Computed values

r2SCAN+rVV10 run on rhombohedral Au3K3P2 (R-3m) finished: lowest optical phonon frequency at Γ = 45 cm^-1, max. Gamma-point phonon frequency (incl. LO/TO splitting) = 348 cm^-1
r2SCAN+rVV10 run on orthorhombic AgBaBr3 (Cmcm) finished: lowest optical phonon frequency at Γ = 31 cm^-1, max. Gamma-point phonon frequency (incl. LO/TO splitting) = 178 cm^-1, average frequency of the IR-active modes = 55 cm^-1
r2SCAN+rVV10 run on trigonal B3F12K2Li (P-3c1) finished: lowest optical phonon frequency at Γ = -13 cm^-1, max. Gamma-point phonon frequency (incl. LO/TO splitting) = 1176 cm^-1
r2SCAN+rVV10 run on hexagonal AsBa3K3P2 (P-62m) finished: lowest optical phonon frequency at Γ = 48 cm^-1, max. Gamma-point phonon frequency (incl. LO/TO splitting) = 229 cm^-1, average frequency of the IR-active modes = 64 cm^-1
r2SCAN+rVV10 run on trigonal sodium yttrium fluoride (NaYF4) (P3) finished: lowest optical phonon frequency at Γ = 64 cm^-1, max. Gamma-point phonon frequency (incl. LO/TO splitting) = 482 cm^-1
r2SCAN+rVV10 run on monoclinic AgCuLu2Te4 (Cm) finished: lowest optical phonon frequency at Γ = 40 cm^-1, phonon ω_max = 172 cm^-1
r2SCAN+rVV10 run on monoclinic CuLuTe2 (P2/m) finished: lowest optical phonon frequency at Γ = 43 cm^-1, phonon ω_max = 190 cm^-1
r2SCAN+rVV10 run on orthorhombic Ba2O7Ta2 (Cmcm) finished: lowest optical phonon frequency at Γ = 30 cm^-1, max. Gamma-point phonon frequency (incl. LO/TO splitting) = 876 cm^-1, average frequency of the IR-active modes = 44 cm^-1